Calculated properties

| Formula | Theory | Remark | Result |
|---|---|---|---|
| In₀.₀₆₂₅Al₀.₄₃₇₅Ga₀.₅N–GaN heterointerface, (0001) orientation, at the in-plane lattice constant of GaN | HSE06 + SOC | - | conduction band step from the first layer to the second layer -0.318 eV; calculated energy gap of the first layer 3.827 eV; calculated energy gap of the second layer 3.223 eV |
| Al₀.₂₅Ga₀.₇₅As₀.₈₇₅Sb₀.₁₂₅–In₀.₁₂₅Ga₀.₈₇₅As heterointerface, (001) orientation, at the in-plane lattice constant of GaAs | HSE06 + SOC | - | conduction band step from the first layer to the second layer -0.363 eV; valence band step from the second layer to the first layer 0.028 eV; calculated energy gap of the first layer 1.424 eV; calculated energy gap of the second layer 1.089 eV |
| PbHfO₃–BaZrO₃ heterointerface, (001) orientation, at the in-plane lattice constant of PbZrO₃ | a dielectric-dependent hybrid + SOC | this method failed a lab check: barrier for electrons | conduction band step from the first layer to the second layer 0.917 eV |
| SrTiO₃–K₀.₅Ag₀.₅Ta₀.₂₅Nb₀.₇₅O₃ heterointerface, (001) orientation, at the in-plane lattice constant of SrTiO₃ | a dielectric-dependent hybrid + SOC | this method failed a lab check: barrier for electrons | conduction band step from the first layer to the second layer -0.533 eV |
| AlAs₀.₂₅P₀.₇₅–In₀.₄₃₇₅Ga₀.₅₆₂₅P heterointerface, (001) orientation, at the in-plane lattice constant of GaAs | HSE06 + SOC | - | conduction band step from the first layer to the second layer 0.404 eV; valence band step from the second layer to the first layer -0.319 eV; calculated energy gap of the first layer 1.870 eV; calculated energy gap of the second layer 1.955 eV |
| β-Ga2O3/β-Al1.25In0.5Ga0.25O3 on β-Ga2O3(010) | a dielectric-dependent hybrid + SOC | - | conduction band step from the first layer to the second layer 0.429 eV; calculated energy gap of the first layer 5.041 eV; calculated energy gap of the second layer 5.590 eV |
| CdS–ZnSe₀.₆₂₅Te₀.₃₇₅ heterointerface, (001) orientation, at the in-plane lattice constant of InP | HSE06 + SOC | - | conduction band step from the first layer to the second layer 0.802 eV; valence band step from the second layer to the first layer -1.056 eV; calculated energy gap of the first layer 2.092 eV; calculated energy gap of the second layer 1.838 eV |
| Si₀.₁₈₇₅Ge₀.₈₁₂₅–Si₀.₃₁₂₅Ge₀.₆₈₇₅ heterointerface, (001) orientation, at the in-plane lattice constant of Ge₀.₉₃₇₅Sn₀.₀₆₂₅ | HSE06 + SOC | - | conduction band step from the first layer to the second layer -0.139 eV; valence band step from the second layer to the first layer 0.064 eV; calculated energy gap of the first layer 0.667 eV; calculated energy gap of the second layer 0.593 eV |